Relaxed structures from a DFT study of a Ga vacancy near the interface of HfO2 on GaN(0001)

They can include metastable forms and reference structures, such as a clean host or a free molecule. Learned potentials proposed many of the starting structures, and made any amorphous part.

A periodic cell (Ga74H4Hf36N75O73, charge -1), relaxed in r2SCAN:
262
Lattice="11.4785 0 0 -0.4415 11.47 0 0.3635 -0.1144 23.3649" pbc="T T T"
N 6.715 0.439 0.06
N 8.934 2.641 0.108
N 5.751 3.43 0.079
N 4.877 6.418 0.146
N 10.259 7.887 0.073
N 0.986 10.293 0.107
N 0.591 1.665 0.169
N 2.562 4.01 0.181
N 10.963 4.742 0.205
N 1.851 7.065 0.17
N 7.007 8.654 0.193
N 4.162 9.372 0.195
N 3.647 1.026 0.327
N 8.003 5.661 0.257
N 9.346 10.965 0.311
Ga 4.356 4.609 0.749
Ga 0.554 8.457 0.687
Ga 8.832 9.1 0.687
Ga 2.798 10.631 0.735
Ga 8.479 0.874 0.767
Ga 5.384 1.665 0.832
Ga 7.522 3.82 0.781
Ga 1.253 5.306 0.824
Ga 9.825 6.139 0.826
Ga 5.84 10.095 0.825
Ga 10.717 2.943 0.853
Ga 6.631 6.883 0.949
Ga 3.552 7.646 0.913
Ga 2.245 2.243 0.954
Ga -0.319 11.457 0.985
N 8.461 0.784 2.728
N 7.569 3.849 2.748
N 4.446 4.604 2.734
N 0.51 8.412 2.697
N 8.883 9.157 2.694
N 2.734 10.691 2.723
N 5.386 1.572 2.765
N 10.698 3.01 2.839
N 1.358 5.346 2.78
N 9.766 6.135 2.78
N 3.578 7.651 2.838
N 5.824 10 2.785
N 0.078 -0.003 2.897
N 2.272 2.275 2.885
N 6.663 6.882 2.851
Ga 6.705 0.301 3.416
Ga 3.624 0.999 3.422
Ga 8.89 2.557 3.387
Ga 5.793 3.359 3.393
Ga 2.701 4.079 3.446
Ga 11.081 4.837 3.401
Ga 8.017 5.615 3.435
Ga 4.886 6.358 3.443
Ga 1.795 7.128 3.413
Ga 10.222 7.925 3.378
Ga 7.133 8.694 3.402
Ga 4.055 9.452 3.407
Ga 0.99 10.16 3.393
Ga 9.303 10.934 3.375
Ga 0.54 1.782 3.624
N 3.756 0.861 5.297
N 8.823 2.553 5.339
N 5.796 3.336 5.349
N 2.752 4.264 5.334
N 0.959 10.146 5.345
N 9.264 10.899 5.322
N 6.717 0.254 5.36
N 11.079 4.867 5.357
N 8.011 5.618 5.387
N 4.924 6.39 5.387
N 1.808 7.134 5.377
N 10.211 7.912 5.354
N 7.12 8.664 5.361
N 4.047 9.412 5.365
N 0.347 1.73 5.553
Ga 11.035 11.353 5.915
Ga 8.47 0.759 6.004
Ga 5.373 1.541 5.981
Ga 10.556 3.118 5.95
Ga 7.549 3.836 6.007
Ga 4.471 4.585 6.015
Ga 1.363 5.33 6.032
Ga 9.777 6.138 6.02
Ga 6.683 6.895 6.02
Ga 3.577 7.635 6.011
Ga 0.489 8.394 6.029
Ga 8.871 9.153 6.029
Ga 5.806 9.946 6
Ga 2.702 10.698 6.007
Ga 0.663 1.817 7.663
N 11.562 -0.025 7.881
N 5.434 1.509 7.912
N 10.687 3.093 7.935
N 4.534 4.603 7.948
N 2.735 10.688 7.948
N 8.509 0.744 7.956
N 7.622 3.811 7.957
N 1.399 5.357 7.99
N 9.803 6.123 7.981
N 6.705 6.899 7.976
N 3.6 7.641 7.97
N 0.504 8.41 7.984
N 8.916 9.186 7.988
N 5.827 9.929 7.951
N 2.372 2.311 8.088
Ga 3.659 1.016 8.523
Ga 5.838 3.289 8.542
Ga 2.765 4.078 8.547
Ga 6.735 0.233 8.585
Ga 8.96 2.515 8.586
Ga 11.122 4.847 8.645
Ga 8.029 5.612 8.588
Ga 4.937 6.379 8.612
Ga 1.836 7.143 8.614
Ga 7.153 8.684 8.649
Ga 4.066 9.426 8.598
Ga 0.954 10.225 8.57
Ga 9.408 10.97 8.642
Ga 10.215 7.903 8.654
N 6.76 0.206 10.527
N 3.72 1.002 10.462
N 5.856 3.262 10.462
N 2.828 4.075 10.495
N 8.011 5.598 10.531
N 0.951 10.219 10.504
N 8.967 2.493 10.56
N 4.92 6.378 10.576
N 1.827 7.133 10.592
N 10.211 7.893 10.613
N 7.149 8.686 10.601
N 4.059 9.426 10.554
N 9.432 10.953 10.609
N 11.137 4.867 10.655
Ga 7.597 3.789 11.038
Ga 2.477 2.292 11.117
Ga 4.584 4.549 11.143
Ga 1.507 5.287 11.134
Ga 0.496 8.46 11.122
Ga 2.732 10.73 11.07
Ga 8.494 0.683 11.181
Ga 5.462 1.496 11.165
Ga 10.723 3.055 11.168
Ga 6.709 6.9 11.173
Ga 3.594 7.666 11.2
Ga 11.614 -0.03 11.342
N 0.665 1.812 11.308
Ga 9.729 6.128 11.303
Ga 5.803 9.951 11.275
Ga 8.911 9.177 11.352
O 2.451 11.056 12.842
O 7.5 3.653 12.885
O 2.105 5.255 12.938
H 8.871 9.272 12.902
O 5.467 1.225 12.965
O 4.873 4.235 12.963
O 6.437 6.854 13.01
O 0.645 8.608 12.993
O 8.341 0.615 13.105
O 2.756 2.41 13.056
O 10.534 2.976 13.063
O 9.225 6.253 13.064
O 3.402 7.853 13.084
O 5.659 9.914 13.123
O 0.233 -0.059 13.264
Hf 0.774 1.912 13.673
Hf 8.791 2.477 13.931
Hf 1.534 7.013 13.893
Hf 3.971 0.786 14.119
Hf 6.508 5.058 14.129
Hf 5.134 7.968 14.202
Hf 3.38 4.285 14.334
Hf 1.209 10.179 14.348
O 4.736 6.011 14.643
O 11.412 5.96 14.632
Hf 6.894 11.043 14.615
O 1.444 3.369 15.031
Hf 9.402 6.2 15.006
O 6.79 8.983 14.972
O 1.895 0.847 15.082
O 8.688 4.165 15.054
O 3.085 10.42 15.14
O 10.367 1.873 15.391
O 4.061 2.457 15.438
O 2.409 5.862 15.411
O 1.424 8.246 15.481
O 5.588 0.313 15.551
O 7.71 1.701 15.558
O 7.403 6.41 15.658
O 5.978 4.086 15.818
O -0.105 10.184 15.855
O 8.536 10.675 15.875
O 4.257 8.31 16.136
Hf 0.672 4.839 16.231
O 9.69 7.924 16.234
Hf 10.666 0.195 16.627
Hf 5.993 2.174 16.711
Hf 7.768 8.708 16.667
O 9.967 5.22 16.758
Hf 4.199 10.312 16.827
Hf 2.513 2.055 16.859
Hf 9.294 3.107 16.894
Hf 2.932 7.037 17.026
O 6.24 10.088 17.143
O 2.41 4.132 17.21
Hf 0 8.563 17.183
O 4.528 5.76 17.344
O 0.726 6.492 17.436
Hf 6.567 5.427 17.454
O 0.841 1.24 17.58
O 7.47 3.413 17.625
O 11.293 3.617 17.61
O 3.509 0.386 17.678
O 2.042 8.824 17.888
O 9.771 1.43 18.032
O 6.773 7.466 17.993
O 4.287 2.662 18.17
O 10.635 10.198 18.176
O 6.117 0.859 18.349
O 8.407 5.804 18.707
O 8.22 9.475 18.651
Hf 3.659 4.555 18.829
Hf 10.379 5.597 18.754
O 4.423 9.831 18.857
O 2.944 6.576 19.12
O 10.577 7.615 19.078
Hf 6.415 10.491 19.145
Hf 11.503 2.319 19.209
O 5.746 4.741 19.254
O 1.896 3.213 19.489
Hf 4.335 0.965 19.611
O 10.027 3.762 19.635
Hf 2.856 8.878 19.722
Hf 7.902 7.513 19.759
Hf 9.678 10.443 19.915
O 11.441 0.555 20.273
O 8.384 0.123 20.389
O 2.421 10.699 20.377
O 6.477 8.892 20.465
O 5.751 -0.038 20.747
O 5.51 2.4 20.73
O 1.406 7.939 20.899
O 3.801 4.648 20.995
O 9.905 5.947 21.012
O 9.084 8.697 20.959
O 4.038 7.898 21.084
O 2.839 1.532 21.166
Hf 6.066 4.319 21.159
O 1.161 5.232 21.153
O 6.833 6.395 21.171
O 11.19 9.837 21.206
O 11.499 2.814 21.337
O 7.888 3.374 21.256
Hf 10.885 7.774 21.26
Hf 7.109 1.276 21.455
Hf 2.657 6.411 21.47
Hf 1.449 -0.072 21.572
Hf 1.953 3.36 21.567
Hf 9.906 3.972 21.667
Hf 5.77 8.009 22.07
H 8.24 5.789 22.634
H 3.946 1.044 22.678
H 9.821 10.862 22.664

A periodic cell (Ga74H4Hf36N75O73, charge +1), relaxed in r2SCAN:
262
Lattice="11.4785 0 0 -0.4415 11.47 0 0.3635 -0.1144 23.3649" pbc="T T T"
N 6.763 0.423 0.076
N 9.013 2.617 0.13
N 5.813 3.378 0.1
N 4.927 6.382 0.115
N 1.865 7.027 0.139
N 10.283 7.875 0.098
N 1.028 10.269 0.138
N 0.631 1.62 0.249
N 2.607 3.962 0.156
N 11.019 4.721 0.186
N 7.04 8.639 0.197
N 4.197 9.351 0.213
N 8.048 5.636 0.275
N 9.389 10.941 0.349
N 3.71 0.982 0.388
Ga 4.408 4.572 0.733
Ga 0.585 8.436 0.697
Ga 8.856 9.088 0.716
Ga 8.529 0.855 0.78
Ga 7.584 3.789 0.789
Ga 1.302 5.265 0.818
Ga 9.872 6.113 0.832
Ga 5.88 10.078 0.827
Ga 2.84 10.604 0.771
Ga 5.435 1.625 0.872
Ga 10.792 2.92 0.877
Ga 6.666 6.864 0.934
Ga 3.588 7.606 0.878
Ga 2.311 2.198 0.971
Ga -0.283 11.421 1.029
N 4.48 4.574 2.727
N 0.544 8.408 2.709
N 8.924 9.156 2.727
N 8.521 0.771 2.755
N 5.438 1.531 2.812
N 7.624 3.814 2.769
N 1.39 5.317 2.776
N 9.809 6.11 2.792
N 6.699 6.86 2.842
N 3.608 7.616 2.808
N 5.869 9.974 2.785
N 2.777 10.671 2.782
N 2.379 2.231 2.937
N 10.764 2.987 2.886
N 0.125 -0.007 2.953
Ga 6.772 0.263 3.416
Ga 8.953 2.537 3.423
Ga 5.832 3.338 3.382
Ga 11.118 4.82 3.431
Ga 8.048 5.595 3.429
Ga 4.92 6.333 3.424
Ga 1.826 7.11 3.393
Ga 10.256 7.907 3.381
Ga 7.17 8.667 3.398
Ga 4.105 9.402 3.384
Ga 1.023 10.146 3.422
Ga 9.355 10.93 3.414
Ga 3.714 0.942 3.522
Ga 2.737 4.067 3.464
Ga 0.636 1.775 3.561
N 5.787 3.273 5.336
N 4.08 9.394 5.343
N 6.738 0.228 5.36
N 8.938 2.53 5.394
N 2.702 4.173 5.367
N 11.085 4.844 5.396
N 8.013 5.589 5.384
N 4.928 6.357 5.372
N 1.812 7.153 5.357
N 10.234 7.915 5.359
N 7.161 8.651 5.36
N 1.004 10.219 5.383
N 9.365 10.967 5.38
N 0.71 1.887 5.686
Ga 5.301 1.444 5.865
Ga 2.809 10.743 5.912
Ga 8.468 0.754 6.03
Ga 7.559 3.796 5.987
Ga 4.454 4.556 5.964
Ga 1.375 5.361 5.995
Ga 9.77 6.136 6.019
Ga 6.683 6.874 6.002
Ga 3.587 7.625 5.983
Ga 0.515 8.41 6.016
Ga 8.903 9.165 6.026
Ga 5.833 9.913 5.983
Ga 10.627 3.129 6.121
Ga 11.113 11.39 6.06
N 1.958 2.1 6.238
N 2.03 2.236 7.635
N 5.306 1.499 7.826
N 7.531 3.808 7.935
N 4.438 4.568 7.91
N 3.546 7.636 7.947
N 5.775 9.913 7.931
N 2.683 10.701 7.872
N 11.476 -0.027 7.977
N 8.42 0.735 7.978
N 1.319 5.35 7.967
N 9.734 6.124 7.982
N 6.64 6.879 7.965
N 0.456 8.399 7.972
N 8.855 9.164 7.982
N 10.573 3.089 8.059
Ga 3.562 1.006 8.445
Ga 5.754 3.276 8.49
Ga 2.671 4.09 8.461
Ga 6.634 0.218 8.558
Ga 0.373 1.752 8.609
Ga 8.804 2.517 8.615
Ga 7.959 5.601 8.588
Ga 4.868 6.362 8.581
Ga 1.789 7.138 8.602
Ga 7.088 8.663 8.638
Ga 4.015 9.421 8.567
Ga 0.916 10.189 8.559
Ga 11.041 4.883 8.672
Ga 10.16 7.898 8.655
Ga 9.284 10.922 8.667
N 3.554 1.036 10.364
N 5.764 3.257 10.415
N 2.701 4.017 10.398
N 6.636 0.21 10.504
N 0.503 1.77 10.547
N 7.931 5.586 10.537
N 4.83 6.358 10.544
N 3.981 9.433 10.522
N 0.891 10.203 10.486
N 8.832 2.485 10.573
N 1.758 7.122 10.577
N 10.141 7.888 10.612
N 7.068 8.685 10.589
N 9.32 10.94 10.621
N 11.056 4.867 10.667
Ga 5.324 1.505 11.101
Ga 2.304 2.275 11.114
Ga 10.613 3.04 11.086
Ga 7.485 3.785 11.063
Ga 4.473 4.526 11.082
Ga 1.429 5.28 11.114
Ga 6.619 6.897 11.14
Ga 0.428 8.451 11.12
Ga 2.66 10.736 11.054
Ga 8.373 0.672 11.184
Ga 3.524 7.667 11.18
Ga 11.529 -0.023 11.259
Ga 9.65 6.128 11.312
Ga 5.719 9.95 11.27
Ga 8.828 9.16 11.364
O 2.475 11.044 12.833
O 5.279 1.308 12.892
O 10.563 2.781 12.927
O 7.471 3.66 12.928
O 4.776 4.237 12.902
O 2.047 5.264 12.908
H 8.812 9.242 12.912
O 2.447 2.411 12.988
O 6.377 6.904 12.979
O 0.601 8.626 12.985
O 0.303 0.081 13.118
O 8.249 0.603 13.101
O 9.2 6.224 13.082
O 3.363 7.866 13.062
O 5.596 9.927 13.128
Hf 8.782 2.462 13.912
Hf 1.509 7.037 13.879
Hf 0.667 1.926 13.997
Hf 6.429 5.111 14.087
Hf 3.906 0.819 14.156
Hf 5.112 8.046 14.172
Hf 3.329 4.338 14.307
Hf 1.22 10.19 14.324
O 4.687 6.019 14.608
O 11.424 5.966 14.668
Hf 6.883 11.063 14.665
Hf 9.419 6.174 15.019
O 6.815 8.987 14.958
O 1.885 0.801 15.132
O 8.949 4.09 15.06
O 3.085 10.424 15.135
O 1.47 3.403 15.203
O 10.453 1.829 15.375
O 3.967 2.542 15.423
O 2.402 5.901 15.404
O 5.552 0.392 15.522
O 7.753 1.683 15.534
O 1.437 8.275 15.458
O 7.423 6.32 15.575
O 6.044 4.084 15.77
O -0.139 10.169 15.802
O 8.559 10.706 15.871
O 4.291 8.357 16.106
O 9.7 7.934 16.223
Hf 0.687 4.945 16.329
Hf 7.835 8.816 16.643
Hf 10.713 0.17 16.692
Hf 6.012 2.217 16.695
Hf 4.181 10.371 16.84
Hf 9.372 3.125 16.914
O 9.979 5.257 16.859
Hf 2.535 2.217 17.027
Hf 2.991 7.09 16.998
O 6.239 10.176 17.092
Hf 0.011 8.582 17.17
O 4.654 5.831 17.311
O 2.423 4.348 17.368
Hf 6.676 5.444 17.425
O 0.856 1.219 17.544
O 0.744 6.596 17.497
O 7.541 3.437 17.592
O 11.376 3.619 17.644
O 3.562 0.511 17.691
O 2.086 8.892 17.842
O 6.906 7.49 17.907
O 9.815 1.428 18.056
O 4.439 2.827 18.083
O 10.664 10.193 18.202
O 6.13 0.92 18.346
O 8.216 9.572 18.644
Hf 3.821 4.71 18.822
O 8.42 5.773 18.832
O 4.446 9.817 18.828
Hf 10.387 5.59 18.873
O 3.081 6.704 19.073
O 10.432 7.625 19.12
Hf 6.393 10.562 19.136
Hf 11.561 2.259 19.212
O 2.177 2.715 19.342
O 5.868 4.841 19.258
Hf 4.333 1.153 19.613
O 10.086 3.694 19.676
Hf 7.937 7.584 19.704
Hf 2.875 8.909 19.7
Hf 9.662 10.474 19.953
O 11.424 0.559 20.322
O 2.353 10.7 20.344
O 8.373 0.157 20.419
O 6.464 8.921 20.427
O 5.717 0.047 20.725
O 5.554 2.503 20.693
O 1.39 5.094 20.763
O 1.368 7.885 20.838
O 3.925 4.694 20.984
O 9.058 8.743 20.995
O 10.092 5.88 21.091
O 4.026 7.918 21.121
Hf 6.179 4.404 21.165
O 6.917 6.458 21.173
O 2.977 1.464 21.349
O 0.228 2.833 21.322
O 7.953 3.389 21.296
Hf 10.858 7.821 21.292
O 11.187 9.857 21.255
Hf 2.656 6.434 21.43
Hf 7.101 1.318 21.478
Hf 2.17 3.327 21.483
Hf 1.472 -0.074 21.616
Hf 10.022 3.906 21.703
Hf 5.809 8.024 22.049
H 8.315 5.753 22.646
H 3.997 0.984 22.736
H 9.883 10.829 22.704

A periodic cell (Ga74H4Hf36N75O73, charge +2, net moment 1 μB), relaxed in r2SCAN:
262
Lattice="11.4785 0 0 -0.4415 11.47 0 0.3635 -0.1144 23.3649" pbc="T T T"
N 6.758 0.423 0.08
N 9.007 2.616 0.13
N 5.81 3.376 0.102
N 4.924 6.386 0.115
N 1.861 7.032 0.129
N 10.279 7.877 0.097
N 1.023 10.271 0.141
N 2.604 3.967 0.151
N 11.013 4.725 0.185
N 7.035 8.642 0.197
N 4.192 9.353 0.218
N 0.619 1.617 0.258
N 8.043 5.638 0.273
N 9.384 10.94 0.35
N 3.706 0.982 0.392
Ga 4.408 4.577 0.712
Ga 0.582 8.438 0.688
Ga 8.851 9.088 0.708
Ga 8.524 0.854 0.775
Ga 7.581 3.791 0.781
Ga 1.295 5.273 0.795
Ga 9.866 6.117 0.824
Ga 5.876 10.079 0.823
Ga 2.835 10.602 0.762
Ga 5.433 1.626 0.868
Ga 2.303 2.203 0.942
Ga 10.784 2.923 0.864
Ga 6.662 6.867 0.928
Ga 3.583 7.608 0.868
Ga -0.291 11.415 1.027
N 4.484 4.581 2.717
N 0.539 8.41 2.708
N 8.921 9.157 2.726
N 8.513 0.77 2.755
N 5.43 1.532 2.817
N 7.619 3.815 2.767
N 1.383 5.326 2.764
N 9.804 6.112 2.789
N 6.697 6.862 2.84
N 3.603 7.619 2.805
N 5.863 9.975 2.786
N 2.769 10.673 2.786
N 2.372 2.242 2.928
N 10.754 2.993 2.88
N 0.119 -0.006 2.957
Ga 6.766 0.261 3.412
Ga 8.944 2.535 3.409
Ga 5.83 3.34 3.372
Ga 2.738 4.08 3.392
Ga 11.112 4.823 3.414
Ga 8.044 5.596 3.422
Ga 4.92 6.341 3.41
Ga 1.822 7.117 3.381
Ga 10.25 7.908 3.374
Ga 7.168 8.669 3.392
Ga 4.102 9.404 3.378
Ga 1.016 10.146 3.421
Ga 9.347 10.928 3.411
Ga 3.7 0.947 3.479
Ga 0.624 1.78 3.525
N 5.785 3.268 5.333
N 2.733 4.278 5.312
N 4.074 9.395 5.343
N 6.726 0.226 5.36
N 8.928 2.52 5.385
N 11.081 4.836 5.389
N 8.01 5.584 5.381
N 4.926 6.361 5.365
N 1.812 7.149 5.353
N 10.232 7.91 5.357
N 7.157 8.649 5.358
N 0.998 10.216 5.386
N 9.356 10.959 5.38
N 0.726 1.856 5.666
Ga 5.305 1.443 5.875
Ga 2.802 10.733 5.917
Ga 8.462 0.743 6.029
Ga 7.558 3.794 5.986
Ga 4.501 4.571 5.971
Ga 1.339 5.387 6.01
Ga 9.762 6.136 6.016
Ga 6.687 6.876 6.001
Ga 3.587 7.627 5.984
Ga 0.508 8.407 6.019
Ga 8.898 9.158 6.026
Ga 5.83 9.908 5.984
Ga 10.589 3.139 6.113
Ga 11.098 11.372 6.069
N 1.877 2.236 6.263
N 1.991 2.249 7.589
N 5.318 1.498 7.832
N 7.54 3.8 7.932
N 4.454 4.565 7.906
N 3.548 7.629 7.946
N 5.775 9.907 7.932
N 2.679 10.696 7.877
N 8.426 0.725 7.975
N 10.588 3.073 8.04
N 1.327 5.338 7.966
N 9.742 6.111 7.979
N 6.646 6.872 7.962
N 0.459 8.388 7.972
N 8.856 9.151 7.982
N 11.031 11.418 7.982
Ga 3.629 0.949 8.494
Ga 5.768 3.273 8.505
Ga 2.701 4.117 8.488
Ga 6.651 0.205 8.569
Ga 0.358 1.716 8.619
Ga 8.809 2.505 8.616
Ga 7.966 5.595 8.59
Ga 4.879 6.365 8.59
Ga 1.793 7.136 8.613
Ga 7.091 8.655 8.643
Ga 4.023 9.406 8.576
Ga 0.914 10.174 8.573
Ga 11.046 4.871 8.678
Ga 10.162 7.887 8.659
Ga 9.28 10.904 8.677
N 3.563 1.027 10.383
N 5.771 3.253 10.421
N 2.709 4.011 10.405
N 6.642 0.205 10.508
N 0.508 1.761 10.543
N 7.937 5.58 10.534
N 4.835 6.352 10.545
N 3.985 9.425 10.525
N 0.895 10.195 10.493
N 8.841 2.478 10.566
N 1.763 7.114 10.578
N 10.145 7.879 10.612
N 7.072 8.679 10.589
N 9.323 10.932 10.626
N 11.063 4.857 10.664
Ga 5.34 1.503 11.122
Ga 2.305 2.267 11.123
Ga 10.618 3.031 11.093
Ga 7.496 3.781 11.068
Ga 4.483 4.522 11.1
Ga 1.433 5.274 11.129
Ga 6.626 6.891 11.147
Ga 0.429 8.442 11.129
Ga 2.662 10.719 11.073
Ga 8.38 0.666 11.194
Ga 3.529 7.659 11.19
Ga 11.531 -0.033 11.272
Ga 9.654 6.121 11.316
Ga 5.725 9.944 11.278
Ga 8.831 9.15 11.371
O 2.475 11.045 12.841
O 5.288 1.303 12.906
O 10.567 2.777 12.927
O 7.478 3.653 12.926
O 4.784 4.229 12.91
O 2.058 5.264 12.911
H 8.819 9.231 12.917
O 2.446 2.406 12.987
O 6.383 6.898 12.979
O 0.604 8.624 12.988
O 0.304 0.083 13.123
O 8.253 0.603 13.104
O 9.202 6.216 13.081
O 3.368 7.864 13.064
O 5.596 9.923 13.129
Hf 8.787 2.459 13.923
Hf 1.514 7.037 13.888
Hf 0.67 1.93 14.008
Hf 6.444 5.106 14.093
Hf 3.907 0.819 14.167
Hf 5.119 8.042 14.178
Hf 3.343 4.343 14.323
Hf 1.22 10.19 14.334
O 4.696 6.016 14.608
O 11.428 5.965 14.667
Hf 6.882 11.065 14.674
Hf 9.424 6.177 15.022
O 6.819 8.989 14.958
O 1.887 0.803 15.137
O 8.937 4.095 15.062
O 3.084 10.425 15.139
O 1.475 3.409 15.202
O 10.453 1.838 15.38
O 3.968 2.544 15.426
O 2.409 5.907 15.411
O 5.55 0.394 15.528
O 7.753 1.681 15.537
O 1.438 8.278 15.462
O 7.427 6.325 15.574
O 6.042 4.086 15.772
O -0.14 10.172 15.807
O 8.561 10.71 15.872
O 4.294 8.36 16.105
O 9.703 7.936 16.224
Hf 0.693 4.948 16.332
Hf 7.838 8.818 16.643
Hf 10.711 0.171 16.697
Hf 6.013 2.219 16.703
Hf 4.182 10.373 16.842
Hf 9.373 3.132 16.92
O 9.983 5.259 16.856
Hf 2.536 2.217 17.032
Hf 2.992 7.101 17.004
O 6.242 10.181 17.09
Hf 0.01 8.586 17.174
O 4.657 5.84 17.311
O 2.427 4.348 17.369
Hf 6.681 5.449 17.423
O 0.854 1.223 17.545
O 0.745 6.601 17.502
O 7.542 3.44 17.593
O 3.562 0.512 17.692
O 11.38 3.628 17.651
O 2.09 8.901 17.842
O 6.908 7.494 17.906
O 9.815 1.434 18.06
O 4.439 2.829 18.085
O 10.665 10.198 18.207
O 6.129 0.924 18.352
O 8.218 9.575 18.644
Hf 3.829 4.715 18.813
O 8.425 5.776 18.827
O 4.449 9.824 18.83
Hf 10.394 5.593 18.872
O 3.083 6.713 19.079
O 10.427 7.629 19.122
Hf 6.396 10.566 19.134
Hf 11.556 2.26 19.211
O 2.181 2.709 19.344
O 5.874 4.842 19.252
Hf 4.329 1.15 19.615
O 10.081 3.695 19.672
Hf 7.942 7.587 19.7
Hf 2.874 8.927 19.7
Hf 9.659 10.478 19.956
O 11.419 0.565 20.327
O 2.351 10.721 20.336
O 8.371 0.16 20.419
O 6.466 8.924 20.423
O 5.715 0.047 20.729
O 5.55 2.505 20.695
O 1.381 5.104 20.744
O 1.363 7.899 20.83
O 3.922 4.703 20.976
O 9.056 8.748 20.998
O 10.09 5.883 21.09
O 4.021 7.934 21.124
Hf 6.181 4.406 21.153
O 6.915 6.462 21.171
O 0.231 2.841 21.322
O 7.951 3.393 21.296
Hf 10.855 7.826 21.287
O 11.184 9.863 21.259
O 2.975 1.47 21.364
Hf 2.651 6.444 21.405
Hf 7.096 1.319 21.475
Hf 2.174 3.337 21.457
Hf 1.466 -0.064 21.612
Hf 10.017 3.91 21.694
Hf 5.81 8.027 22.037
H 8.309 5.755 22.644
H 3.997 0.983 22.738
H 9.883 10.827 22.705
